Computed values

r2SCAN run on LaNiAu2 (Cmcm) finished: mean net atomic charge of La from Bader analysis = 1.59 e, mean net atomic charge of Ni from Bader analysis = -0.07 e, mean net atomic charge of Au from Bader analysis = -0.76 e
r2SCAN run on Sr2Ir2GaSn3 intermetallic (Cm) finished: optical reflectivity R at 450 nm = 40 %, optical reflectivity R at 550 nm = 42 %, optical reflectivity R at 633 nm = 51 %, optical reflectivity R at 650 nm = 52 %
r2SCAN run on cobalt nickel antimonide CoNi6Sb (P4/mmm) finished: bulk modulus K = 196 GPa
r2SCAN+rVV10 run on C18H12N2O4Zn (P-1) finished: C 2p orbital occupancy per atom = 2.7, occupied C 2p band centre relative to the VBM = -4.87 eV, O 2p orbital occupancy per atom = 4.8, occupied O 2p band centre relative to the VBM = -2.86 eV
r2SCAN shifted to the HSE06 gap run on strontium lead plutonium oxide Sr2PbPuO6 (P21/c) finished: calculated E_onset − Eg = 0.14 eV, direct-transition absorption onset at α = 10 × 10⁴ cm⁻¹ = 2.58 eV, direct-transition absorption coefficient α(589 nm) = 0.79 per μm, maximum theoretical PV efficiency for a 0.5-micrometer-thick absorber (direct absorption only) = 18.4 %
r2SCAN+rVV10 run on zinc chromium telluride ZnCr2Te4 (Fd-3m) finished: electric field gradient (EFG) Vzz at zinc nuclei = 0.00 ×10²¹ V/m², electric field gradient (EFG) Vzz at chromium nuclei = -1.11 ×10²¹ V/m², quadrupole asymmetry parameter for chromium = 0.00, abs(CQ) for Cr = 4.03 MHz, highest Cr NQR frequency = 2.01 MHz, electric field gradient (EFG) Vzz at tellurium nuclei = 11.3 ×10²¹ V/m²
r2SCAN+U run on vanadium oxide VO2 (I4/m) finished: mean net atomic charge of V from Bader analysis = 2.21 e, mean net atomic charge of O from Bader analysis = -1.10 e
r2SCAN+rVV10 run on CsNBr (P-3m1) finished: electron DOS mass mde = 16 m₀, effective density of states at the conduction band edge at 300 K = 1.6e+21 cm^-3, energy separation between the two lowest conduction bands = 0.01 eV, hole effective mass mp* = 3.1 m₀, hole density-of-states effective mass = 8.6 m₀, Nv at 300 K = 6.4e+20 cm^-3